Computed values

formula & case & theory & remark & adsorption energy E$_{ads}$ (negative = exothermic) [eV] \\
\hline
SiCl4 adsorbed on Si(111), with one H on each top Si atom & coverage 0.87 per nm², intact & ωB97M-V//r2SCAN+rVV10 & not checked against measurements & -0.34 \\
SiMe2(NMe2)2 adsorbed on α-cristobalite SiO2(101) with 4.9 single silanols per nm² & coverage 0.61 per nm², intact & HSE06-D3//r2SCAN+rVV10 & the same calculation in r2SCAN+rVV10 missed its lab check & -1.03 \\
SiMe3(NHSiMe3) adsorbed on fluorinated monoclinic HfO2(001), with 7.6 bridging F per nm² & coverage 0.95 per nm², intact & rev-vdW-DF2//r2SCAN+rVV10 & not checked against measurements; one of several forms of this termination; the surface is metastable, as it has a lower form & -0.81 \\
BH$_{3}$ adsorbed on OH-terminated amorphous Al$_{2}$O$_{3}$ (7.2 OH nm⁻²) & coverage 0.90 per nm², intact & ωB97M-V//r2SCAN+rVV10 & not checked against measurements; one small patch, and a learned potential made the glass; counts from the monomer, though the vapour can be largely dimers; the surface is metastable, as it has a lower form; a bond of the surface opens & -1.70 \\